{"formula": "Pd2Si/InAs(110) contact", "xc": "r2SCAN", "interfacial energy [J m⁻²]": 0.72}